[r²SCAN] cubic strontium ruthenium aluminum oxide Sr2RuAlO6 in Fm-3m, +1% biaxial strain in the (001) plane (remark: not the ground state): computed electronic band gap = 0.5 eV